Simulation summary

Compound & System & Functional & Remark & Excess stress per face along the cell's 5.01 Å edge (positive if tensile) [N/m] & Excess stress per face perpendicular to the cell's 5.01 Å edge (positive if tensile) [N/m] & Magnitude of the shear excess stress per face along the cell's 5.01 Å edge [N/m] \\
\hline
free-standing (101) slab of polar orthorhombic (Pca21) HfO$_{2}$ with 12 cation layers & polar axis along c, clean surfaces & r2SCAN+rVV10 & not checked against measurements; includes the effect of the field from its faces' net charge; it may have no barrier to the lower form; only metastable & -3.58 & 2.48 & 0.12 \\